First-principles data

Crystal	System	Theory	Remark	DOS within ~0.2 eV of EF [states/eV per atom]	Fermi velocity averaged over the Fermi surface [10⁵ m/s]
Heusler Au2InYb	under biaxial strain of +1.5% in the (111) plane	PBEsol	doubtful	0.375	9.858